First-principles data

We ran ωB97X-D3(BJ) on gaseous TeOF⁻ (singlet, anion of: fluorooxotellurium) and found that its internuclear separation R(Te–O) is 1.837 angstrom, its internuclear separation R(Te–F) is 1.999 angstrom and its bond angle ∠(F–Te–O) is 102 °.